First-principles data

1. Li2TaO3 [Fddd]: HSE06 computed Eg 1.5 eV
2. Cs4BeSb2 [R-3m]: r²SCAN+rVV10 computed Eg^dir (with SOC) 1.45 eV
3. ordered SrZr0.2Ti0.8O3 [P4/mmm]: r2SCAN distance to the convex hull 29 meV/atom, cohesive energy (E_coh) 6.49 eV per atom, calculated density 5.13 g/cc
4. C14H16CuN8O10 [P-1]: r²SCAN+rVV10 spontaneous magnetization 0.026 T